We ran DFT-r2SCAN on the neutral Rb_i defect in RbAuIBr2 (space group No. 2) (30-atom supercell, referenced to the pure elements) and found that its formation energy E_f is -2.28 eV. We ran PET-MAD-S 1.6 (machine-learned potential) on a neutral Te-on-Pt antisite in PtPdTe4 (space group P21/c) (24-atom cell, from the pure elements) (remark: doubtful: it includes the strain energy of another functional's geometry) and found that its formation energy E_f is 2.46 eV. We ran SevenNet-0 (machine-learned potential) on a neutral S vacancy (next to 1 Pt and 2 Sn) in SnPtS2Se2 (space group Pm) (24-atom cell, from the pure elements) (remark: doubtful: it includes the strain energy of another functional's geometry) and found that its formation energy E_f is 0.73 eV. When the neutral V_Ni defect (8-fold site) in Ni3Al4 (space group No. 2) (35-atom simulation cell, Al-rich chemical potentials) is calculated with DFT-PBE, the formation energy E_f is 0.48 eV. When the neutral V_Ti defect in C15 TiCo2 (24-atom simulation cell, Co-rich chemical potentials) is calculated with DFT-r2SCAN (remark: doubtful: it includes the strain energy of another functional's geometry), the formation energy E_f is 2.41 eV. When the neutral Co_i defect in CaF2-type cobalt disilicide (24-atom simulation cell, Si-rich chemical potentials) is calculated with BLYP (remark: doubtful: it includes the strain energy of another functional's geometry), the formation energy E_f is 1.28 eV. When the neutral V_Al defect (next to 1 As and 3 Sb) in Al3AsSb2 (space group No. 8) (30-atom supercell, referenced to the pure elements) is calculated with DFT-r2SCAN (remark: doubtful), the formation energy E_f is 3.17 eV. We ran DFT-PBEsol on the neutral V_S defect (next to 4 Mg and 2 Zn) in Mg3ZnS4 (space group No. 65) (32-atom supercell, referenced to the pure elements) and found that its formation energy E_f is 3.28 eV. When a neutral Ru-on-Pt antisite in Ru2Pt (space group Immm) (27-atom cell, Pt-rich) is calculated with PET-OMat-S (machine-learned potential), the formation energy E_f is 0.16 eV. We ran DFT-PBE on the neutral S_i defect in Hf2SSe3 (space group No. 156) (-2% biaxial (0001) strain, 24-atom supercell, elemental reference states) (remark: doubtful: it includes the strain energy of another functional's geometry) and found that its formation energy E_f is 1.97 eV. We ran PET-OMat-S (machine-learned potential) on the neutral Al_Y defect in YAlSi (space group No. 63) (36-atom supercell, referenced to the pure elements) and found that its formation energy E_f is 2.95 eV. We ran DFT-PBEsol on a neutral Sb vacancy (site 2 of 2) in In3Sb2As (space group P21) (24-atom cell, from the pure elements) (remark: doubtful: it includes the strain energy of another functional's geometry) and found that its formation energy E_f is 2.27 eV. We ran MACE-MPA-0 (machine-learned potential) on the neutral V_N defect in Nb6CN2 (space group No. 164) (36-atom supercell, referenced to the pure elements) and found that its formation energy E_f is 2.56 eV. We ran DFT (LDA) on the neutral Se_Te defect in WMoSe3Te (space group No. 156) (24-atom supercell, referenced to the pure elements) (remark: doubtful: it includes the strain energy of another functional's geometry) and found that its formation energy E_f is -0.79 eV. We ran PET-OMat-S (machine-learned potential) on the neutral V_Hg defect in Li2HgI4 (space group No. 111) (28-atom supercell, referenced to the pure elements) and found that its formation energy E_f is 2.30 eV. We ran DFT (LDA) on the neutral Li_i defect in 2H-silicon carbide (space group No. 186) (48-atom supercell at -0.75% equibiaxial strain parallel to (0001), Si-rich growth conditions) (remark: doubtful: it includes the strain energy of another functional's geometry) and found that its formation energy E_f is 2.80 eV.